{"compound": "V_N–H complex near the Al2SiO5/GaN(0001) interface", "system": "1.5 Å into the GaN from interface 1, the Ga face, (0001), of GaN against Al2SiO5", "method": "r2SCAN meta-GGA", "remark": "one site in one model; the defect moves or rebonds away from this site; the passivant doesn't stay bonded at the defect; not checked against measurements", "ΔEb (positive if bound) with respect to H_i 5.1 Å deep in the GaN, EF = E_CBM(GaN) [eV]": 1.99}
{"compound": "O on N's site with added H near the interface of Al2O3 on GaN(0001)", "system": "4.1 Å into the GaN from interface 1, the Ga face, (0001), of GaN against Al2O3", "method": "r2SCAN meta-GGA", "remark": "one site in one model; the passivant doesn't stay bonded at the defect; not checked against measurements", "ΔEb (positive if bound) with respect to H_i 5.1 Å deep in the GaN, EF = E_CBM(GaN) [eV]": 1.08}